Simulation summary

the (11-20) ordered Cd0.75Hg0.25S0.5Te0.5 surface [#156] (film thickness 4.4 Å) was studied in HSE, where its surface energy γ equals 0.14 J/m^2.

A (100)-oriented surface of Zr2TiO6 (zirconium titanium oxide) [#136] (film thickness 9.5 Å) was studied in PET-MAD-S 1.6+D3(BJ) (machine-learned potential), where its surface energy γ equals 1.40 J/m^2.

A (010)-oriented surface of YInSe3 (yttrium indium selenide) [#11] (film thickness 6.2 Å) was studied in GGA-PBEsol, where its surface energy γ equals 0.56 J/m^2.

the (11-20) Ti2NAs surface [#160] (film thickness 4.7 Å) was studied in DFT-LDA (remark: doubtful: it includes the strain energy of another functional's geometry), where its surface energy γ equals 2.21 J/m^2.

A (10-10)-oriented surface of Ag-Cu-Al compound AgCuAl3 [#164] (film thickness 11.0 Å) was studied in optPBE-vdW (remark: doubtful: it includes the strain energy of another functional's geometry), where its surface energy γ equals 1.04 J/m^2.

Within HSE, a (110)-oriented surface of Ti-Ir-Al compound TiIr4Al5 [#123] (film thickness 6.2 Å) (remark: doubtful: it includes the strain energy of another functional's geometry) is found to have a surface energy γ of 2.28 J/m^2.

Within HSE, a (100)-oriented surface of Zr-Mn-Pt compound ZrMnPt2 [#139] (film thickness 12.0 Å) (remark: doubtful: it includes the strain energy of another functional's geometry) is found to have a surface energy γ of 1.70 J/m^2.

A (11-20)-oriented surface of Pt2PdGe4 (platinum palladium germanide) [#166] (film thickness 7.9 Å) was studied in AM05 (remark: doubtful: it includes the strain energy of another functional's geometry), where its surface energy γ equals 1.06 J/m^2.